DFT results

Formula	Symmetry	System	Functional	Remark	Result
rutile SnO2	P42/mnm	Zn on Sn's site next to interstitial H, charge -1, C1 symmetry, local vibrational mode: the highest of 2, mainly a stretch of O-H	r2SCAN	rough, as the stretch pulls hard on its neighbours	change in harmonic wavenumber upon deuteration at the defect's H site -927.3 cm-1; harmonic frequency ratio r = ω(H)/ω(D) for deuterium substitution of the defect's hydrogen 1.374; harmonic wavenumber shift Δν for ¹⁸O-for-¹⁶O substitution at one oxygen atom 0.98 Å from the defect's hydrogen -11.1 cm-1
wurtzite ZnO	P63mc	N on O's site next to S on O's site, charge -1, C1 symmetry, local vibrational mode: the 2nd highest of 4	PBEsol at r2SCAN's lattice	its lab check passed, but had no case like this	wave number within the harmonic approximation 624 cm-1
Ga dangling bond (backed by two As and one O) with Si in place of the Ga near the interface of Al2O3 on cation-terminated In0.5Ga0.5As(001)	-	site in In0.5Ga0.5As, distance to interface 2 = 0.3 Å, lower (001) face terminated by cations, next to Al2O3	HSE06	one site in one model	net spin magnetic moment in charge state -2 0.00 μB; nearest-neighbour distance of the Si atom (Si–O), q = -2 1.676 Å; Q(Si) from IAO analysis, charge state -2 0.44 e
W(NtBu)2(NMe2)2 adsorbed on hydroxylated bixbyite In2O3(111), with 3.4 bridging OH per nm²	-	coverage 0.56 per nm², intact	rev-vdW-DF2//r2SCAN+rVV10	not checked against measurements; a bond of the surface opens	E_slab+ads − E_slab − E_ads,free -1.22 eV
hydroxylated monoclinic HfO2(001) surface (7.6 bridging OH/nm²)	-	N atom (in C12H29N3Ta; bonded to C and Ta) of the adsorbed product of the step O-H* + Ta(NtBu)(NEt2)3 → O-Ta(NtBu)(NEt2)2* + HNEt2, 0.95 nm⁻² coverage	HSE06 ΔSCF on r2SCAN+rVV10 geometries	its lab check passed, but had no case like this; the product may have lower forms	N 1s binding energy (referenced to the vacuum level of the adsorbate-free surface, calibrated to one measured line) 401.48 eV
baddeleyite (ZrO2)	-	Cl_O–Mg_Zr complex, defect charge -2, S = 1/2, O position (3 × Zr, d_avg = 2.09 Å), ~C1 point symmetry	DD-PBE0 on HSE06 geometries	-	spin population summed over all Cl atoms 0.01 electrons; spin population summed over all Mg atoms 0.00 electrons; spin population summed over all O atoms 0.29 electrons; spin population summed over all Zr atoms 0.70 electrons
H interstitial in amorphous In-Ga-Zn-O (In:Ga:Zn = 1:4:1)	-	sample #6, 174 atoms	r2SCAN + transition-state theory	a learned potential made the glass; the activation energy is too high, to judge by measurements	log₁₀(D / cm² s⁻¹) in charge state +1 at 100 °C -18.9; log₁₀(D / cm² s⁻¹) in charge state +1 at 200 °C -15.1; log₁₀(D / cm² s⁻¹) in charge state +1 at 300 °C -12.6; log₁₀(D / cm² s⁻¹) in charge state +1 at 400 °C -11.0
amorphous In-Ga-Zn oxide (In:Ga:Zn = 3:1:2)	-	In atom (bonded to 5 O; 3.05 Å from the defect) at an O vacancy (charge +2; the missing O was bonded to 2 In and 1 Zn; nearest metals Zn at 2.2 Å, In at 2.6 Å, In at 2.6 Å, Zn at 2.9 Å and In at 3.1 Å)	LAK on r2SCAN geometries	such values missed their lab check, which had only other elements; a learned potential made the glass	C_Q(¹¹⁵In) 202 MHz
interstitial N at the Σ5 (310)[001] symmetric tilt grain boundary in fcc Cu	-	GB doped with 1 N per 0.20 nm², tension along z (GB normal) at 0 K, εxx = εyy = 0, 40-site bicrystal, min. width 3.6 Å, inter-GB distance 12 Å, εzz referred to the undoped bicrystal length, σzz > 0 for tension	r2SCAN	-	tensile stress at 0% strain -4.5 GPa; tensile stress at 3% strain 1.2 GPa; tensile stress at 6% strain 6.2 GPa; tensile stress at 9% strain 8.7 GPa; tensile stress at 12% strain 11.3 GPa; tensile stress at 15% strain 12.7 GPa
diamond cubic Si	No. 227	Sn_Si–Te_Si complex, charge 0, atom: Si with 3 Si at 2.33 to 2.34 Å and 1 Te at 2.63 Å, 2.6 Å from the defect	r2SCAN ΔSCF	such values missed their lab check; one k-point can split like atoms by about 0.3 eV; the frozen core may make Si's shifts 10 to 20% too large; less sure, as charge may have moved towards the hole	binding-energy shift of the Si 2p photoemission peak from its position in the defect-free material 0.20 eV; final-state relaxation contribution to the Si 2p BE shift from the perfect-lattice value -0.42 eV
O vacancy with added H and F near the interface of orthorhombic Hf0.5Zr0.5O2(100) on amorphous SiO2	-	offset 0.7 Å from interface no. 1 toward the interior of the orthorhombic Hf0.5Zr0.5O2	r2SCAN	one site in one model; one charge is only metastable; the same calculation in HSE06 missed its lab check	ε(+2/+1) − E_VBM (orthorhombic Hf0.5Zr0.5O2) 4.52 eV
RuSi	No. 221	Na_Ru	RPBE on r2SCAN geometries	not checked against measurements	solution energy of Na relative to bulk Na and bulk Ru 4.07 eV
oxygen vacancy near the interface of (0001)-oriented Al0.25Ga0.75N with Al2O3	-	1.1 Å into the amorphous Al2O3 from interface 2, the N face, (000-1), of Al0.25Ga0.75N against Al2O3, total charge +2, reaction: among the atoms of H in the O vacancy + H on a nearby anion, a step that breaks Al-O, Al-O, O-Al and O-H and forms O-H	r2SCAN	one path at one site in one model; a more direct path may be much lower; only H's modes are counted, with one too many at the saddle; not checked against measurements	zero-point energy of the transition state minus that of the reactant state, with hydrogen -0.113 eV; ZPE(TS) − ZPE(initial state), D isotope -0.080 eV; change in reverse barrier height due to zero-point energy, H case -0.112 eV; ΔZPE‡_rev (D) -0.079 eV; reaction ZPE change, products minus reactants, with ¹H -0.001 eV; ΔZPE of reaction for D -0.001 eV
NiSi	No. 62	C_Ni–H_i pair (with C off-center), MnP-type structure, 96-site supercell, separation 1.08 Å, 3 shared host neighbours, C with 3 Si and 1 Ni neighbours, H with 6 Si neighbours	r2SCAN	-	minimum H-Si distance 2.23 Å
(101)-oriented alpha-cristobalite SiO2 with a silanol number of 4.9 OH/nm2 (all single silanols)	-	reaction O-AlMe(OiPr)* + NH2 → O-AlMe(OCMe2)* + NH3 (hydrogen abstraction by a radical; following O-H* + AlMe2(OiPr) → O-AlMe(OiPr)* + CH4; the grafted Al is bonded to one O and one OH of the surface), 1.63 nm² surface cell	RPBE//r2SCAN+rVV10	not checked against measurements; other bonds change too	energy of reaction ΔEr (reactants and products both separated) -0.65 eV; relative energy of the adsorbed product state before desorption (separated reactants = 0) -1.42 eV; desorption energy E_des of the gaseous product 0.77 eV
gas-phase formation of MoH(O)2Cl and GeH3Cl from MoO2Cl2 and GeH4 via ligand exchange	-	-	transition-state theory with Eckart tunneling on r2SCAN-D4//ωB97X-D3(BJ)	not checked against measurements	log10 k at 100 °C (high-pressure limit, k in cm³ molecule⁻¹ s⁻¹) -30.6; log10 k at 200 °C (high-pressure limit, k in cm³ molecule⁻¹ s⁻¹) -26.9; log10 k at 300 °C (high-pressure limit, k in cm³ molecule⁻¹ s⁻¹) -24.5; log10 k at 400 °C (high-pressure limit, k in cm³ molecule⁻¹ s⁻¹) -22.8